{"formula": "Ba4Mg4Si3Ge", "sg": "Pm, #6", "xc": "DFT-PBEsol", "volume [Å³/atom]": 27.0}
{"formula": "Mn3Pd7", "sg": "C2/m", "xc": "DFT-PBEsol", "remark": "not the ground state", "volume [Å³/atom]": 14.3}
{"formula": "Ga2Al2N3P", "sg": "R3m", "xc": "DFT-PBEsol", "volume [Å³/atom]": 12.8}
{"formula": "Mo5Ir4Ni", "sg": "P4/mmm, #123", "xc": "SevenNet-0 (machine-learned potential)", "volume [Å³/atom]": 14.8}
{"formula": "In3AlN2P2", "sg": "Cm, #8", "xc": "DFT-PBEsol", "volume [Å³/atom]": 18.8}
{"formula": "CuNiV2O7", "sg": "Cc, #9", "xc": "HSEsol", "volume [Å³/atom]": 12.9}
{"formula": "LaRuIrP2", "sg": "I-4m2", "xc": "r²SCAN+SOC", "volume [Å³/atom]": 18.0}
{"formula": "Ti3TaNb2GeSi2", "sg": "Amm2, #38", "xc": "DFT-PBEsol", "volume [Å³/atom]": 15.7}
{"formula": "Zr6FeSn2", "sg": "P-62m, #189", "xc": "DFT-r2SCAN", "volume [Å³/atom]": 21.4}
{"formula": "Ga4Al2N3AsP2", "sg": "R3", "xc": "DFT-r2SCAN", "volume [Å³/atom]": 15.6}
{"formula": "RhAsTe", "sg": "P2_1/c, #14", "xc": "DFT-PBEsol", "volume [Å³/atom]": 20.1}
{"formula": "MoNi2", "sg": "I4/mmm, #139", "xc": "vdW-DF3-opt1", "volume [Å³/atom]": 12.0}